Neutral antisite nickel on the silicon sublattice (Ni_Si) (8-fold site) in tetragonal Co4NiSi5 (P4/m) (30-atom cell, μi = μi(pure element)) was studied in PET-OMat-S (machine-learned potential), where its defect formation enthalpy ΔHf equals -0.99 eV.
A neutral H interstitial in AuNbS3 (Cmcm) (30-atom cell) was studied in HSEsol, where its N(E) within ~0.4 eV of EF equals 0.127 states/eV per atom.